Simulation summary

BeCd2Zn3Te6 in P3m1 by PET-OMat-S (machine-learned potential) → C44 15.61 GPa, polycrystalline Poisson's ratio ν (Hill average) 0.309, polycrystalline longitudinal elastic wave velocity v_l 3.414 km/s, aggregate shear-wave velocity V_S 1.794 km/s, θ_D from elastic constants 191.0 K
Y2AsN in P4/mmm by HISS → mean atomic volume 19.8 Å³/atom